With HSE12s, we obtain for Sc2AsS (R-3m) a mean atomic volume of 19 Å³ per atom.
Calculations on intermetallic Mn10FeCo (Cmmm) (2 + 2 superlattice) with r2SCAN (remark: doubtful: it relaxed to a cell whose proportions differ from the given one's by over 8%) yield a mean atomic volume of 13 Å³ per atom.
With PBEsol, we obtain for intermetallic Ti2CdAu (P4mm) (1 + 1 superlattice) a mean atomic volume of 17 Å³ per atom.
With HSE06, we obtain for yttrium tin germanide (Y2SnGe) (C2/m) (2 + 2 superlattice) a mean atomic volume of 25 Å³ per atom.
With PBEsol, we obtain for Pb2SeS (R-3m) (2 + 2 superlattice) a mean atomic volume of 27 Å³ per atom.
With r2SCAN, we obtain for nickel palladium silicide (Ni2Pd2Si) (Cmm2) (2 + 2 superlattice) a mean atomic volume of 13 Å³ per atom.
With PBEsol, we obtain for SrY2Se2S2 (P2/m) (3 + 3 superlattice) a mean atomic volume of 28 Å³ per atom.
Calculations on aluminum indium boride (AlInB4) (Pmma) (2 + 2 superlattice) with PBEsol yield a mean atomic volume of 10 Å³ per atom.